DFT results

According to r2SCAN, a (10-14) slab of AlO3Sm in R-3c, rhombohedral has a surface energy of 1.6 J/m2. According to r2SCAN, zinc-doped GaAs with a dopant concentration of 10^18.7 cm⁻³, annealed at 550 °C after growth at 1000 °C, an anion share of 0.8 and a hydrogen partial pressure of 10^−1 bar (remark: in holes, at the solubility limit) has a log10 of the doping limit per cm³ of 20.73. According to HSE06, AuSbTe in C2/c has a theoretical band gap of 0.4 eV. According to r2SCAN, silicon–germanium containing 5% germanium and 10^15.4 zinc atoms/cm³, grown at 700 °C in a hydrogen ambient of 10^0 bar has a log10 of the holes per cm³ of 15.41 and a supersaturation of 0.227 eV. According to r2SCAN+rVV10, GeIrS in Pca21, orthorhombic has a magnetic moment of 0.0 μB/atom. According to r2SCAN, B4Na2O7 in I41cd, tetragonal has a magnetic moment of 0.0 μB/atom. According to HSE06+D3, Hg2O4S in P2/c, monoclinic has a magnetic moment of 0.0 μB/atom. At the r2SCAN+rVV10 level, H4K2Zn in Fddd, orthorhombic shows a formation energy of -0.3 eV/atom.